Computed values

Within HSE06 with spin–orbit coupling, electrons in the conduction band of Cu2ZnGeTe3S (space group Cm, no. 8) is found to have a Seebeck coefficient at 900 K and a carrier concentration of 1e+18 cm⁻³ of -131 uV/K, a Seebeck coefficient at 900 K and a carrier concentration of 1e+19 cm⁻³ of -272 uV/K and a Seebeck coefficient at 900 K and a carrier concentration of 1e+20 cm⁻³ of -157 uV/K.
MgCdTe2 (space group P-4m2) was studied in DFT (r2SCAN) (remark: signs depend on the cell's orientation), where its second-order non-linear optical coefficient d31 equals -28.1 pm/V.